Simulation summary

vdW-DF-cx gives AgBC<sub>4</sub>N<sub>4</sub> (space group P-43m, cubic) (at 3 GPa) a volume of 17.9 Å³ per atom.